Simulation summary

Calculations on the gas-phase dissociative ionization e⁻ + Mo(CO)2(PMe3) → Mo(CO)(PMe3) + CO⁺ + 2 e⁻ with ωB97M-V//ωB97X-D3(BJ) (remark: not checked against measurements) yield a thermodynamic threshold (T = 0 K) of 16.59 eV.
Calculations on an O atom (bonded to 2 In and 2 Zn at 1.98 to 2.16 Å) in amorphous In-Ga-Zn oxide (In:Ga:Zn = 2:1:3) (defect-free, quenched sample 1) with r²SCAN (remark: such values missed their lab check; a learned potential made the glass) yield a ¹⁷O quadrupolar coupling constant C_Q of 1.78 MHz and an asymmetry ηQ of the quadrupole coupling tensor of 0.43.
With RPBE on rescaled r2SCAN geometries, we obtain for an unsupported (10-10) film with a thickness of 0.7 nm, made of Ru [No. 194] (6-layer slab, Ru-terminated on both sides with an as-cut outer interlayer spacing of 0.78 Å, ordered F adlayer on the top surface at 8.7 atoms/nm²) (remark: not checked against measurements) an E_ads per F atom (vs. ½ F2, negative = exothermic, ZPE excluded) of -2.78 eV.
Calculations on the aqueous species Cu(C3H2O4)(OH)²⁻ (T-shaped, singlet, ligand bound by 2 carboxyl O; ligand, in any protonation state: malonate) with B3LYP-D4/C-PCM with no outer waters yield a shortest Cu–O(carboxyl) bond length of 1.909 Å, a d_max(Cu–O_carboxyl) of 2.553 Å and a Cu–OH distance of 1.866 Å.
Calculations on the sublimation Zn2(C6H19N4Si)2(Et)2(s) → Zn2(C6H19N4Si)2(Et)2(g) (C6H19N4Si has SMILES CN(C)[Si]([NH-])(N(C)C)N(C)C) (P21/c molecular crystal with 2 formula units in the primitive unit cell) with r2SCAN+rVV10//rev-vdW-DF2 (remark: the same calculation in rev-vdW-DF2 missed its lab check on differences between like compounds) yield a ΔE_sub (static, no vibrations) of 171.1 kJ/mol and a ΔH_sub(298 K) estimated as ΔE_static − 2RT of 166.1 kJ/mol.
With ωB97X-D3(BJ), we obtain for the gas-phase ligand exchange Hf(N(CH3)2)4 + BH3 → HfH(N(CH3)2)3 + BH2N(CH3)2 a ΔS_rxn at 298 K and 1 bar of 2.9 J/(mol K) and a zero-point energy correction to the reaction enthalpy of 11.7 kJ/mol.
Calculations on the reaction [C4H12NSi]* + Ru(C6H6)(chd) → [C4H12NSi]Ru(C6H6)* + chd (Ru(C6H6)(chd) = (benzene)(1,3-cyclohexadiene)ruthenium) at a full inhibitor layer of bis(dimethylamino)dimethylsilane (bound by SiMe2(NMe2)2 + H* → SiC4H12N* + C2H7N; 2.1 per nm²), less one molecule per cell, on a-SiO2 (4.1 OH/nm²) (at a gas pressure of 10 Pa, in a 1.45 nm² simulation cell) with transition-state theory on HSE06-D3(BJ)//r2SCAN+rVV10 (remark: not checked against measurements; a spectator ligand has slipped on or left its metal; an unconfirmed saddle; one patch of a glass that a learned potential made; the reference layer relaxed to a lower form; the slab has a lower form; with estimated vibrations) yield a log10(net TOF / s⁻¹) at 150 °C, without competing reactions of -25.6, a log10(net TOF / s⁻¹) at 250 °C, without competing reactions of -21.0 and a log10(net TOF / s⁻¹) at 350 °C, without competing reactions of -17.9.
Calculations on V_O near the a-Al2O3/β-Ga2O3(-201) interface (1.1 Å into the amorphous Al2O3 from interface 1, total charge +2, reaction: H in the O vacancy + H on a nearby anion → the vacancy + H2) with HSE06 (remark: one path at one site in one model; the reactants have a lower arrangement; the products have a lower arrangement; not checked against measurements) yield an EFS − EIS of 0.22 eV.
Calculations on the reaction SiCl2I2* → SiCl2I* + I* on Si-terminated C49-TiSi2(021) (axes a < c < b) with harmonic transition-state theory on optB88-vdW//rev-vdW-DF2 (remark: the same calculation in rev-vdW-DF2 missed its lab check on barriers; the surface itself rearranges; a bond is so stretched that an adsorbate may be little more than its pieces) yield a log10 of the reverse reaction rate per site in s⁻¹ at unit coverages and 300 °C of 0.9.
Calculations on tetrakis(dimethylamido)titanium adsorbed on a full inhibitor layer of butanethiol (bound by BuSH + OH* → C4H9S* + H2O; 2.7 per nm²), less one molecule per cell, on amorphous TiO2 with 4.1 OH per nm² (1.46 nm² cell) with rev-vdW-DF2//r2SCAN+rVV10 (remark: not checked against measurements; one patch of a glass that a learned potential made) yield an adsorption energy of the intact molecule, negative when bound of -1.32 eV.
With optB88-vdW//r2SCAN+rVV10, we obtain for the reaction MoCl5 → MoCl4* + Cl* at a full inhibitor layer of butanoic acid (bound by nPrCOOH + OH* → C4H7O2* + H2O; 4.5 per nm²), less one molecule per cell, on a-Al2O3 (7.2 OH/nm²) (lateral cell area: 1.11 nm²) (remark: not checked against measurements; one patch of a glass that a learned potential made; the reference layer relaxed to a lower form; the slab has a lower form) an energy change of reaction from isolated reactants to adsorbed products of -0.46 eV.
With transition-state theory on optB88-vdW//r2SCAN+rVV10, we obtain for the reaction N-H* + MoO2(acac)2 → N-MoO2(acac)* + Hacac (MoO2(acac)2 = bis(acetylacetonato)dioxomolybdenum) at a full inhibitor layer of acetylacetone (enol) (bound by Hacac + NH2* → C5H7O2* + NH3; 3.4 per nm²), less one molecule per cell, on amorphous Si3N4 with 4.3 NH2 and 4.3 NH per nm² (1.16 nm² cell, gas at 10 Pa) (remark: not checked against measurements; crowded by its periodic images; its edge-sharing tetrahedra may be unusually reactive; one patch of a glass that a learned potential made; the slab has a lower form; with estimated vibrations) an Arrhenius activation energy for reaction from the adsorbed state (250 °C) of 1.97 eV and a log10 k_fwd (k_fwd in s⁻¹, adsorbed reactant) at 250 °C of -7.3.